DFT results

According to HSE06, La on Al's site next to interstitial O in alpha-Al2O3 (R-3c) (charge +1, spin 1/2, about C1 symmetry, nucleus: O with 1 O at 1.32 Å, 2 Al at 1.89 to 2.09 Å and 1 La at 2.61 Å, 1.32 Å from the atom with the most spin) has a principal ¹⁷O hyperfine value (smallest in size) of 29.4 MHz, a principal ¹⁷O hyperfine value (middle in size) of 32.2 MHz, a principal ¹⁷O hyperfine value (largest in size) of -141 MHz and a core-polarization part of the isotropic ¹⁷O hyperfine coupling of 45.6 MHz. At the HSE06 level, a substitutional La impurity at the Zr site complexed with an O-site vacancy in monoclinic ZrO2 (charge -2, spin 1/2, on the O site with 3 Zr at a mean 2.09 Å, about C1 symmetry, nucleus: O with 4 Zr at 2.15 to 2.25 Å, 2.2 Å from the atom with the most spin) shows a principal ¹⁷O hyperfine value (smallest in size) of 3.71 MHz, a principal ¹⁷O hyperfine value (middle in size) of 5.71 MHz, a principal ¹⁷O hyperfine value (largest in size) of -9.46 MHz and a core-polarization part of the isotropic ¹⁷O hyperfine coupling of 2.08 MHz. At the HSE06 level, Nb on Hf's site next to interstitial F in monoclinic HfO2 (P21/c) (charge -2, spin 1, about C1 symmetry, nucleus: O with 2 Hf at 2.00 to 2.01 Å and 1 Nb at 2.09 Å, 2.09 Å from the atom with the most spin) shows a principal ¹⁷O hyperfine value (smallest in size) of 0.67 MHz, a principal ¹⁷O hyperfine value (middle in size) of 3.26 MHz, a principal ¹⁷O hyperfine value (largest in size) of 6.12 MHz and a core-polarization part of the isotropic ¹⁷O hyperfine coupling of 1.02 MHz. At the HSE06 level, P on Si's site next to Si on Hf's site in HfSiO4 (I41/amd) (charge 0, spin 1/2, about C1 symmetry, nucleus: O with 2 Si at 1.66 to 1.78 Å and 1 Hf at 2.36 Å, 1.78 Å from the atom with the most spin) shows a principal ¹⁷O hyperfine value (smallest in size) of -90.5 MHz, a principal ¹⁷O hyperfine value (middle in size) of -90.8 MHz, a principal ¹⁷O hyperfine value (largest in size) of -114 MHz and a core-polarization part of the isotropic ¹⁷O hyperfine coupling of 4.58 MHz. At the HSE06 level, a substitutional Y impurity at the Hf site complexed with a H interstitial defect in HfZrO4 (Pc, monoclinic) (polar orthorhombic phase, Hf and Zr in alternate (001) planes, charge -1, spin 1/2, about C1 symmetry, nucleus: O with 1 Hf at 2.10 Å, 2 Zr at 2.13 to 2.20 Å and 1 Y at 2.38 Å, 2.2 Å from the atom with the most spin) (remark: this charge is never the stable one) shows a principal ¹⁷O hyperfine value (smallest in size) of -2.80 MHz, a principal ¹⁷O hyperfine value (middle in size) of -3.74 MHz, a principal ¹⁷O hyperfine value (largest in size) of -20.2 MHz and a core-polarization part of the isotropic ¹⁷O hyperfine coupling of 3.41 MHz.